When MnF2 [I41/amd] (ion: F, by: vacancy, directions: 1) is calculated with a search for hops corrected in HSE06 (with a learned potential, which alone relaxed some or all structures), the migration barrier for F by vacancies along the easiest path, by HSE06 is 0.11 eV.